DFT results

We ran HSE06 hybrid DFT on the (0001) facet of Ca2RuZn6 (No. 164) (17.4 Å film) and found that its theoretical band gap is 0.00 eV.
We ran HSE12s on ScPt3Al2 (P63/mmc) and found that its theoretical band gap is 0.00 eV.
When NaNiO2 (No. 59) is calculated with mBEEF (remark: doubtful: a missing or small moment may come from starting with too little spin, or none), the theoretical band gap is 0.00 eV.
We ran BEEF-vdW on the (010) facet of RhNbO4 (No. 13) (17.1 Å film) and found that its theoretical band gap is 0.68 eV.
We ran SG4 on ScAgGe (No. 187) and found that its mean density of states in a window of roughly ±0.4 eV centred on E_F is 0.374 states/eV per atom.
We ran r2SCAN meta-GGA on VCr2Pt8 (Immm) and found that its mean density of states in a window of roughly ±0.4 eV centred on E_F is 0.687 states/eV per atom, its spin polarization near the Fermi level is 14.90 % and its maximum atom-resolved spin moment is 3.007 μB.
When the (010) facet of Sr3Ga4 (No. 71) (9.4 Å film) is calculated with HSE06 hybrid DFT, the workfunction is 2.79 eV.
When a Si-for-In substitution (site 2 of 2) in In2Ga4BP7 (No. 8) (1 in 4) is calculated with r2SCAN meta-GGA, the energy of substitution is 0.91 eV.
We ran HSEsol on the (010) facet of BaCaZn (No. 12) (4.4 Å film) (remark: doubtful: it includes the strain energy of another functional's geometry) and found that its surface energy σ is 0.49 J m⁻².
We ran DFT (PBEsol) on the (100) facet of HgSe (No. 59) (8.7 Å film) and found that its mean nearest-neighbour (NN) spacing is 2.599 Å, its film thickness measured between the outermost atomic centers is 7.105 Å and its shortest interatomic distance d_min is 2.564 Å.
We ran HSE06 hybrid DFT on a neutral Y vacancy (site 3 of 3) in Y6ScGaN8 (No. 166) (48-atom cell) (remark: doubtful: the moment doesn't fit the electron count, so bands are partly filled on this k-mesh) and found that its theoretical widest DOS gap near the Fermi level E_F is 1.370 eV, its theoretical HOMO-LUMO gap is 0.000 eV, its total spin moment per cell is 2.5 μB and its maximum atom-resolved spin moment is 0.479 μB.
When Ge2TeS2 (No. 9) is calculated with HSE06 hybrid DFT, the theoretical widest DOS gap near the Fermi level E_F is 2.177 eV and the theoretical HOMO-LUMO gap is 2.177 eV.
We ran HSE06 hybrid DFT on neutral antisite Mn on the Cl sublattice in a sheet of CaMnCl6 (32-atom cell) (remark: doubtful: a label or description may not fit the structure that was computed) and found that its ionization energy is 7.81 eV.
We ran optB86b-vdW on a neutral Nb interstitial in SnZrNb2S8 (No. 10) (24-atom cell) and found that its mean density of states in a window of roughly ±0.4 eV centred on E_F is 0.492 states/eV per atom.
We ran r2SCAN meta-GGA on a neutral Al vacancy (site 3 of 3) in Hf2CoAl8 (No. 123) (33-atom cell, from the pure elements) and found that its ΔE_f is 1.99 eV.
We ran TM on the (010) facet of Ag2GeS3 (No. 14) (9.7 Å film) and found that its ionization energy is 5.81 eV.
When the (110) surface of AgCu7 (P4/mmm) (9.2 Å film) is calculated with DFT (PBEsol), the workfunction is 4.55 eV.
We ran MS2 on Rh6SnPb (No. 65) and found that its mean density of states in a window of roughly ±0.4 eV centred on E_F is 1.011 states/eV per atom.
We ran HSE06 hybrid DFT on a thin (110)-oriented layer of Mg4In3Ga2 (about 8 Å thick (on the ordered crystal's own axes), with Hg for the outermost In) and found that its theoretical band gap is 0.00 eV.
We ran r2SCAN+SOC on a two-dimensional structure of Mg2VI6 (No. 12) (1 layer) and found that its magnetic moment per atom is 0.33 μ_B/atom.
When Sc substituting for Nb in Nb3Te4 (P63/m) (16.7% Sc) is calculated with HSE06 hybrid DFT, the mean density of states in a window of roughly ±0.4 eV centred on E_F is 0.301 states/eV per atom.
When the (100) facet of Cd5HgTe6 (No. 5) (6.9 Å film) is calculated with DFT (PBEsol), the surface energy σ is 0.30 J m⁻².
When F substituting for S (next to 4 Zn) in CdZn4S2Se3 (Imm2) (1 in 6) is calculated with r2SCAN+D4 (remark: doubtful: it includes the strain energy of another functional's geometry), the energy of substitution is 0.24 eV.
When a Bi-for-Sb substitution in SbAsS3 (No. 62) (1 in 8) is calculated with HSE06+D3(BJ) (remark: doubtful: it includes the strain energy of another functional's geometry), the energy of substitution is -0.34 eV.